Calculated properties

Q: What does PBE give for BaPbTiSnO6 [Pm]?
A: The energy of mixing from BaPbTi2O6 and BaPbSn2O6 in the Pmm2 structure is 3.525 meV/atom.